DFT results

BeCu2Cl4 in I-42m, no. 121
functional: DFT (LDA)
average ε_∞: 3.805
n_∞ (orientational average): 1.951
optical anisotropy Δn (n_e − n_o): -0.019